DFT results

Compound  Symmetry  System  Theory  Remark  Result
wurtzite Al0.83Sc0.17N with Gd on 4.17% of the cation sites  -  stress-free, one quasi-random Al38Sc8Gd2N48 cell, single domain  DFT (r2SCAN)  not checked against measurements  piezoelectric tensor component e33 1.84 C m⁻²; piezoelectric tensor component e31 -0.65 C m⁻²; piezoelectric tensor component e15 -0.31 C m⁻²; piezoelectric modulus e31,f of a laterally clamped film -1.45 C m⁻²
monoclinic Ga2O3  -  Ga monovacancy (V_Ga), charge 0, spin 1/2, on the Ga site with 4 O at a mean 1.84 Å, about C1 symmetry, nucleus: Ga with 4 O at 1.80 to 1.99 Å, 2.76 Å from the atom with the most spin  PBEsol on HSE06 geometries  this charge is never the stable one  ⁶⁹Ga nuclear quadrupole coupling eQV_zz/h 46.8 MHz; ∫(ρ↑ − ρ↓) dV over the atom's Voronoi cell 0.000 electrons
reaction NO* → N* + O* on Si-terminated ZrSi2(021) (axes c < a < b)  -  -  harmonic transition-state theory on rev-vdW-DF2  this method missed its lab check on barriers; the surface itself rearranges; no saddle was found on the path  log10 k_fwd (s⁻¹) at 200 °C 11.0; log10 k_fwd (s⁻¹) at 300 °C 11.4; log10 k_fwd (s⁻¹) at 400 °C 11.7
amorphous In-Ga-Zn oxide (In:Ga:Zn = 4:2:3)  -  O atom (bonded to 2 In, 1 Ga and 1 Zn; 3.15 Å from the defect) at an O vacancy holding one H (charge +1; as H on metal; the missing O was bonded to 3 In; nearest metals In at 2.1 Å, In at 2.2 Å, In at 2.4 Å, In at 3.1 Å and In at 3.2 Å)  DFT (r2SCAN)  not checked against measurements; a learned potential made the glass; without the cell's charged background, about 0.2 eV higher per unit of positive charge; with the core hole its sign may differ  O 1s binding energy shift in the initial-state approximation, relative to the O mean in the pristine film 0.03 eV; defect-induced initial-state shift in the O 1s binding energy of the same atom 0.10 eV
gaseous W(NMe2)⁺  -  cation of: (dimethylamido)tungsten  ωB97M-V//ωB97X-D3(BJ)  -  spin degeneracy of the electronic ground state 5
CH3C on Si-terminated t-WSi2(112)  -  surface cell area 1.24 nm²  rev-vdW-DF2  -  work function for an areal density of 0.8 adsorbates per nm² 4.43 eV; average net Bader charge on each adsorbate at 0.8 nm^-2 -1.61 e; work function for an areal density of 3.2 adsorbates per nm² 4.06 eV; average net Bader charge on each adsorbate at 3.2 nm^-2 -1.65 e; work function for an areal density of 4.8 adsorbates per nm² 3.96 eV; average net Bader charge on each adsorbate at 4.8 nm^-2 -1.67 e
amorphous In-Ga-Zn-O (In:Ga:Zn = 10:1:1)  -  Zn atom (bonded to 5 O; 2.66 Å from the defect) at an O vacancy holding two H (charge +2; as one H on metal and a hydroxyl; the missing O was bonded to 3 In and 1 Zn; nearest metals In at 1.9 Å, In at 2.3 Å, Zn at 2.6 Å, In at 2.8 Å and In at 3.4 Å)  DFT (r2SCAN)  not checked against measurements; a learned potential made the glass; without the cell's charged background, about 0.2 eV higher per unit of positive charge; with the core hole its sign may differ  Zn 1s binding energy shift in the initial-state approximation, relative to the Zn mean in the pristine film -0.55 eV; defect-induced initial-state shift in the Zn 1s binding energy of the same atom -0.06 eV
H interstitial in amorphous In-Ga-Zn-O (In:Ga:Zn = 5:1:3)  -  Fermi energy at EC, chemical potential set by ½H2  HSE06 (relaxed in HSE06)  a learned potential made the glass; not checked against measurements  σ(E_f) at the most stable site across samples, q = +1 0.14 eV; standard deviation of the per-sample minimum formation energy over sites for q = -1 (non-hydride configurations excluded at q = -1) 0.33 eV
entrance-channel complex of the gas-phase SiH3N(CH3)2 + BCl3 → SiH2ClN(CH3)2 + BHCl2 exchange reaction  -  singlet state  PW6B95-D3(BJ)//ωB97X-D3(BJ)  not checked against measurements  H − H(separated reactants) at 298 K -97.1 kJ/mol
the gas-phase dissociative ionization e⁻ + GeCl3(NEt2) → GeCl2(NEt2) + Cl⁺ + 2 e⁻  -  -  PBE0-D3(BJ)//ωB97X-D3(BJ)  not checked against measurements  Eth (thermochemical, 0 K) 16.66 eV
tetragonal (P42/nmc) HfO2 with Sc on 3.12% of the cation sites and Ta on 3.12% of the cation sites  -  stress-free, one quasi-random Hf30ScTaO64 cell  hybrid DFT (HSE06)  not checked against measurements; the tetragonal cell is distorted, and is tetragonal only on average  calculated Eg (counting any defect levels) 5.62 eV
monoclinic O2Zr  P2_1/c, #14  Ru substitutional on Zr (Ru_Zr), spin magnetic moments of 2 and 3 μB in charge states +2 and +1, respectively  hybrid DFT (HSE06)  the spin is unsure  mass-weighted structural difference ΔQ = (Σ mi ΔR_i²)^½ between charge states +2 and +1 4.10 amu^½ Å; max. atomic displacement, +2/+1 0.48 angstrom
bare (0001) face of ruthenium  -  reaction triazole → C2H2N3* + H* (by N-H scission; triazole = 1,2,4-triazole), 1.01 nm² supercell  r2SCAN+rVV10  not checked against measurements  reaction energy with the products still adsorbed, referenced to the separated reactants -2.45 eV
InPd2Y2  P4/mbm, #127  DFT-r2SCAN optimised crystal structure  hybrid DFT (HSE06)  -  mean Fermi velocity vF 5.50 ×10⁵ m/s
Si28B6P4O75 model of BPSG with three B and two P for every 14 Si  -  reaction Si-O + H2O → Si-OH + H-O of one molecule with one Si-O bond, minimum encountered when sampling such bonds  PBE0-D3(BJ) on r2SCAN+rVV10 geometries  barely checked against measurements; the glass is a bond-switching model; probably about 0.2 eV too low, to judge by coupled cluster on molecules; the molecule may have easier ways to react  saddle-point energy (isolated molecule + pristine glass taken as zero) 0.42 eV
pair of bare Mo(110) and, as its reference, amorphous Ta2O5 with 4.7 OH/nm²  -  initial uptake of MoCl5 after the inhibitor butylphosphonic acid (100 Pa; a layer with a one-molecule gap in each cell wherever it stays), precursor supplied at 10 Pa  transition-state theory on rev-vdW-DF2//r2SCAN+rVV10 (no better than guessing on published processes)  this method missed its lab check on sticking probabilities; first steps on ideal surfaces, not a film's selectivity; one patch of a glass that a learned potential made; the limits are for a further step that takes 1 s or no time; the slab has a lower form; this approach missed its lab check on selectivity; uptake on Ta2O5 is rough  lower limit of log10 r_uptake(Mo(110)) − log10 r_uptake(Ta2O5) at 250 °C -4.1; upper bound of log_10(r_Mo(110)/r_Ta2O5), r = uptake rate, at 250 °C 1.1
L12 Al3Zr  Pm-3m, #221  (001) single crystal, in-plane transport perpendicular to [100], fully diffuse surface scattering (p = 0)  r2SCAN + a Boltzmann size-effect model  not checked against measurements; its bulk resistivity comes from a calculation that missed its lab check  thin-film resistivity at 295 K and 5 nm thickness 18.7 μΩ cm; thin-film resistivity at 295 K and 10 nm thickness 14.4 μΩ cm; thin-film resistivity at 295 K and 20 nm thickness 12.1 μΩ cm
alpha-quartz SiO2  P3221  F on O's site next to P on Si's site, charge 0, atom: P with 3 O at 1.60 to 1.64 Å, part of the defect  HSE06 ΔSCF on r2SCAN geometries  such values missed their lab check, which had only other elements  P 2p binding energy minus that of phosphorus substituting for silicon in charge state +1 -4.22 eV
the gas-phase ligand exchange MoOCl4 + SiH2I2 → MoOCl3I + SiH2ClI  -  -  transition-state theory with Eckart tunneling on PW6B95-D3(BJ)//ωB97X-D3(BJ)  not checked against measurements  log₁₀[k∞(100 °C)/(cm³ molec⁻¹ s⁻¹)] -23.7; log₁₀[k∞(200 °C)/(cm³ molec⁻¹ s⁻¹)] -21.9; log₁₀[k∞(300 °C)/(cm³ molec⁻¹ s⁻¹)] -20.8; log₁₀[k∞(400 °C)/(cm³ molec⁻¹ s⁻¹)] -19.9
Cr-doped polar orthorhombic ZrO2 (Pca2₁) with Cr on 6.25% of cation sites and charge-compensating vacancies on 1.56% of O sites  -  cell relaxed to zero stress, single Zr30Cr2O63 SQS, all units switched together through Pbcm, oxygen penetrating the cation planes  HSE06 on r2SCAN+rVV10 geometries  not checked against measurements  activation barrier for ferroelectric switching 201.3 meV per formula unit
gas-phase reaction SeH(tBu) → SeH2 + Me2C=CH2  -  -  ωB97M-V//PBE0-D3(BJ)  not checked against measurements; the program warned about an electronic state  ΔH‡_298K for a single step 232.4 kJ/mol; ΔG^‡ for one step at 298 K, 1 bar 226 kJ/mol; ΔG^‡ for one step at 500 K, 1 bar 223 kJ/mol; ΔG^‡ for one step at 700 K, 1 bar 220 kJ/mol
CuAl2  I4/mcm  W on Al's site  optB86b-vdW on r2SCAN geometries  not checked against measurements  solution energy of W relative to bulk W and bulk Al 1.38 eV
scission of the Si–O bond in the borosilicate glass model cluster SiF3-OB(OH)2 by aqueous HF2⁻  -  3 extra explicit H2O, [etchant] = 1 M, associative alternative to the lowest pathway found  ωB97M-V/SMD//B3LYP-D4  this method missed its lab check; rough, as a constrained structure stands in for a saddle  Gibbs free energy of activation ΔG‡ at 25 °C for the greatest climb from the reactants or any previously reached minimum 19.4 kJ/mol
gaseous PHCl⁺  -  singlet, cation of: chlorohydridophosphorus  ωB97X-D3(BJ)  -  P–H separation 1.426 angstrom; P–Cl separation 1.921 angstrom; θ(Cl–P–H) 97 degrees